Q: What does DFT (r2SCAN) give for HfCrLiS4 (space group Imma, orthorhombic)?
A: The average chromium spin moment with its induced spin polarisation included is 3 Bohr magnetons.

Task: estimate the r²SCAN+rVV10 result for CdK2HBr5 (space group Cmc21, orthorhombic).
Answer: E_f -1.28 eV per atom

Task: estimate the hybrid DFT (HSE06) result for PbRhAcO (space group P4/nmm, tetragonal).
Answer: computed VBM–CBM gap 0.00 eV

Task: estimate the r²SCAN+rVV10 result for Pu3InRb3S8 (space group R-3m, rhombohedral).
Answer: n(Rb 4p) per atom summed over filled states 6.0, band center ε_4p − E_F of occupied Rb states -11.44 eV, n(In 5s) per atom summed over filled states 0.9, band center ε_5s − E_F of occupied In states -6.52 eV, n(In 5p) per atom summed over filled states 1.5 and n(Pu 6d) per atom summed over filled states 2.1

Task: estimate the DFT (r2SCAN) result for 121Sb Mössbauer spectroscopy of V3SbP4O16 (space group Pm, monoclinic).
Answer: Sb Mössbauer isomer shift with respect to InSb -10.87 mm/s, Sb quadrupole interaction eQV_zz 4.57 mm/s, main component V_zz of the EFG tensor at Sb -10.4 ×10²¹ V/m² and electric field gradient asymmetry η at the antimony nucleus 0.53

Task: estimate the DFT (r2SCAN) result for Au2PdMg6 (space group P-3m1, trigonal).
Answer: width of the hyperbolic frequency range 0.00 eV and interband ε_2 averaged over 800–2500 nm 30

Q: What does DFT (r2SCAN) give for Sn2Ni2La3 (space group Immm, orthorhombic)?
A: The N_5d(E_F) of La in states/(eV·La atom) is 0.63, the N_4f(E_F) of La in states/(eV·La atom) is 0.065, the N_3d(E_F) of Ni in states/(eV·Ni atom) is 0.77, the N_5s(E_F) of Sn in states/(eV·Sn atom) is 0.015 and the N_5p(E_F) of Sn in states/(eV·Sn atom) is 0.56.

Q: What does DFT (r2SCAN) give for Rb6IF12 (space group R-3, rhombohedral)?
A: The energy above the hull (EAH) is 112 meV per atom, the cohesive energy (E_coh) is 3.18 eV per atom, the theoretical density is 3.07 g/cc and the formation energy with SOC is -2.315 eV per atom.

Q: What does DFT (r2SCAN) give for Rh7Yb4Sb6 (space group Im-3m, cubic)?
A: The ε″ (interband, 0.5 eV) is 61, the ε″ (interband, 0.75 eV) is 38, the ε″ (interband, 1 eV) is 35, the ε″ (interband, 1.25 eV) is 28, the ε″ (interband, 1.5 eV) is 25 and the ε″ (interband, 2 eV) is 19.

Q: What does DFT (r2SCAN) give for AlTiFe2 (space group P4/mmm, tetragonal)?
A: The N_3d(E_F) of Fe in states/(eV·Fe atom) is 0.60, the N_3d(E_F) of Ti in states/(eV·Ti atom) is 0.35 and the N_3p(E_F) of Al in states/(eV·Al atom) is 0.21.

Task: estimate the DFT (r2SCAN) result for Zn4Hf3Mg (space group Pmmm, orthorhombic).
Answer: E_f -0.19 eV per atom

Task: estimate the r²SCAN+rVV10 result for BaAu2GeS4 (space group I222).
Answer: mean Bader charge on barium atoms 1.56 e, mean Bader charge on gold atoms 0.09 e, mean Bader charge on germanium atoms 1.39 e and mean Bader charge on sulfur atoms -0.78 e

Q: What does r²SCAN+U+rVV10 give for MnUI6 (space group P-31m)?
A: The electron effective mass m_n* (density of states) is 6.2 m_0, the effective density of states at the conduction band edge at room temperature is 3.8e+20 cm^-3, the energy of the next same-spin conduction band above the lowest conduction band is 0.00 eV, the m_h* is 6.0 m_0, the hole DOS effective mass is 5.0 m_0 and the valence band effective density of states N_v at room temperature is 2.8e+20 cm^-3.

Q: What does r²SCAN+U give for MnCa2SbO6 (space group P-1, triclinic)?
A: The energy separation to the next valence band of the same spin is 0.02 eV.

Q: What does r²SCAN+rVV10 give for Fr2AuBr (space group R-3m)?
A: The cell volume per atom is 48.7 Å^3/atom.

Task: estimate the r²SCAN+rVV10 result for AlCuBa (space group P4/nmm, tetragonal).
Answer: reflectance trough wavelength 420 nm and reflectivity at the bottom of the spectral dip 45 %